Compound & System & Method & Remark & A_iso(¹³C) [MHz] & Dipolar part of the ¹³C hyperfine interaction, (A∥ − A_iso)/2 [MHz] \\
\hline
4H-silicon carbide & N_i–N_C center, 4H polytype, charge +1, spin 1/2, on the quasi-cubic site of C, about Cs symmetry, nucleus: C with 1 N at 1.38 Å and 2 Si at 1.80 Å, with the most spin & r2SCAN on HSE06 geometries & in a test radical the isotropic part was over 25% off the all-electron value & 114 & 66.2 \\